In3ScC3(11-20) slab (P-6m2, No. 187), thickness t = 7.6 Å by r2SCAN => surface energy per unit area -0.19 J/m2
elemental iron(001) slab (Im-3m, No. 229), thickness t = 13.8 Å by EAM (force field) => surface energy per unit area 1.79 J/m2; vs measured: Fe (Im-3m): mean surface energy 2 J/m²
TaAsP(100) slab (C2/m, No. 12), thickness t = 8.0 Å by PET-OMat-S (machine-learned potential) => surface energy per unit area 1.20 J/m2
Cu2Pd5(100) slab (C2/m, No. 12), thickness t = 16.4 Å by WC (remark: doubtful: it includes the strain energy of another functional's geometry) => surface energy per unit area 1.83 J/m2
NiPtFe2(010) slab (C2/m, No. 12), thickness t = 6.7 Å by PET-OMat-S (machine-learned potential) => surface energy per unit area 2.14 J/m2
B2NP (R3m), (11-20) surface, 4.3 Å film by vdW-DF-cx (remark: doubtful: it includes the strain energy of another functional's geometry) => surface energy per unit area 1.35 J/m2
WHfN2(11-20) slab (P-6m2, No. 187), thickness t = 8.9 Å by PBE => surface energy per unit area 1.64 J/m2
ordered RuGe0.5Si0.5(001) slab (P2_1, No. 4), thickness t = 4.8 Å by PBE => surface energy per unit area 1.99 J/m2